Simulation summary

orthorhombic Pb2BiTaO6 (Amm2) was studied in LDA, where its electron effective mass equals 0.51 m_e.
Within PBEsol, tetragonal VHfZrNbO8 (I-4) is found to have a net magnetic moment μ of 0.17 μB/atom.